Within r2SCAN with semicore states, a Zn atom (bonded to 4 O at 1.95 to 2.02 Å) in amorphous InGaZnO4 with a low mass density of 5.53 g cm⁻³ (defect-free, quenched sample 7) (remark: such values missed their lab check; a learned potential made the glass) is found to have a quadrupole coupling C_Q of ⁶⁷Zn of 28.9 MHz.

A Zn atom (bonded to 4 O at 1.95 to 2.04 Å) (the lower in coupling of 2 such) in indium zinc oxide (amorphous, 1 In per 3 Zn) (defect-free, quenched sample 1) was studied in r2SCAN meta-GGA (remark: such values missed their lab check; a learned potential made the glass), where its quadrupole coupling C_Q of ⁶⁷Zn equals -16.6 MHz and its field-gradient asymmetry η equals 0.59.

A Zn atom (bonded to 4 O; 3.59 Å from the defect) at interstitial H (charge -1; as H on metal; nearest metals Zn at 1.7 Å, Zn at 1.8 Å, Zn at 2.4 Å, Zn at 2.6 Å and Zn at 2.6 Å) in amorphous In-Ga-Zn-O (In:Ga:Zn = 1:1:4) was studied in LAK on r2SCAN geometries (remark: such values missed their lab check; a learned potential made the glass; usually not the lowest form at this charge), where its quadrupole coupling C_Q of ⁶⁷Zn equals 17.1 MHz.

A Zn atom (bonded to 4 O at 2.00 to 2.05 Å) in amorphous In-Zn oxide (In:Zn = 1:5) (defect-free, quenched sample 1) was studied in r2SCAN with semicore states (remark: such values missed their lab check; a learned potential made the glass), where its quadrupole coupling C_Q of ⁶⁷Zn equals -16.0 MHz.

Within HSE06 on r2SCAN geometries, a Zn atom (bonded to 3 O; to 4 O without the defect; 1.70 Å from the defect) at an O vacancy (charge 0; the missing O was bonded to 1 Ga and 2 Zn; nearest metals Ga at 1.6 Å, Zn at 1.7 Å, Zn at 1.8 Å, In at 3.0 Å and Ga at 3.4 Å) in amorphous In-Ga-Zn-O (In:Ga:Zn = 5:1:3) (remark: such values missed their lab check; a learned potential made the glass) is found to have a quadrupole coupling C_Q of ⁶⁷Zn of 14.8 MHz.

A Zn atom (bonded to 4 O; to 5 O without the defect; 3.15 Å from the defect) at interstitial H (charge -1; as a hydroxyl; nearest metals Zn at 2.5 Å, Zn at 2.6 Å, Zn at 2.7 Å, Ga at 2.8 Å and Ga at 2.8 Å) in amorphous In-Ga-Zn-O (In:Ga:Zn = 1:3:6) was studied in HSE06 on r2SCAN geometries (remark: such values missed their lab check; a learned potential made the glass; metals trap two of the electrons, and in HSE06 such forms are almost never as stable as charge +1), where its quadrupole coupling C_Q of ⁶⁷Zn equals -16.7 MHz.

Within HSE06 on r2SCAN geometries, a Zn atom (bonded to 4 O; 3.99 Å from the defect) at an O vacancy holding two H (charge +2; as one H on metal and a hydroxyl; the missing O was bonded to 4 In; nearest metals In at 2.0 Å, In at 2.3 Å, In at 2.4 Å, In at 2.7 Å and In at 3.6 Å) in amorphous In-Ga-Zn-O (In:Ga:Zn = 2:1:1) (remark: such values missed their lab check; a learned potential made the glass) is found to have a quadrupole coupling C_Q of ⁶⁷Zn of 18.3 MHz.

A Zn atom (neighbours O at 1.88, 1.88 and 1.97 Å; nearest metal Zn at 2.84 Å; 2.76 Å from the defect) at an O vacancy (charge +2; the missing O was bonded to 1 In and 3 Zn; nearest metals In at 2.1 Å, Zn at 2.3 Å, Zn at 2.5 Å, Zn at 2.8 Å and Ga at 3.4 Å) in amorphous In-Ga-Zn oxide (In:Ga:Zn = 1:1:2) was studied in LAK on r2SCAN geometries (remark: such values missed their lab check; a learned potential made the glass), where its quadrupole coupling C_Q of ⁶⁷Zn equals 55.2 MHz and its field-gradient asymmetry η equals 0.17.

Within HSE06 on r2SCAN geometries, a Zn atom (bonded to 4 O; 3.43 Å from the defect) at an O vacancy (charge 0; the missing O was bonded to 2 In and 1 Zn; nearest metals In at 1.7 Å, Zn at 1.8 Å, In at 1.9 Å, In at 3.3 Å and Zn at 3.3 Å) in amorphous In-Ga-Zn-O (In:Ga:Zn = 3:1:1) (remark: such values missed their lab check; a learned potential made the glass; it may ionize in a larger cell; includes a lasting rearrangement of the glass) is found to have a quadrupole coupling C_Q of ⁶⁷Zn of 32.1 MHz.

A Zn atom (bonded to 4 O; 3.95 Å from the defect) at an O vacancy holding two H (charge 0; as two H on metals; the missing O was bonded to 2 In and 2 Ga; nearest metals Ga at 1.7 Å, Ga at 2.2 Å, In at 2.4 Å, In at 2.4 Å and Zn at 3.6 Å) in amorphous In-Ga-Zn-O (In:Ga:Zn = 4:2:3) was studied in r2SCAN meta-GGA (remark: such values missed their lab check; a learned potential made the glass), where its quadrupole coupling C_Q of ⁶⁷Zn equals 25.8 MHz and its field-gradient asymmetry η equals 0.69.

Within HSE06 on r2SCAN geometries, a Zn atom (bonded to 4 O; 2.53 Å from the defect) at interstitial H (charge +1; as a hydroxyl; nearest metals Zn at 2.5 Å, Zn at 2.5 Å, Zn at 2.5 Å, Zn at 2.9 Å and Ga at 2.9 Å) in gallium zinc oxide (amorphous, 1 Ga per 2 Zn) (remark: such values missed their lab check; a learned potential made the glass) is found to have a quadrupole coupling C_Q of ⁶⁷Zn of 27.1 MHz.

Within r2SCAN meta-GGA, a Zn atom (bonded to 5 O; 2.54 Å from the defect) at interstitial H (charge -1; as H on metal; nearest metals In at 1.8 Å, Zn at 2.2 Å, Zn at 2.5 Å, Zn at 3.2 Å and In at 3.3 Å) in amorphous In-Ga-Zn-O (In:Ga:Zn = 5:1:6) (remark: such values missed their lab check; a learned potential made the glass; usually not the lowest form at this charge) is found to have a quadrupole coupling C_Q of ⁶⁷Zn of 15.2 MHz and a field-gradient asymmetry η of 0.11.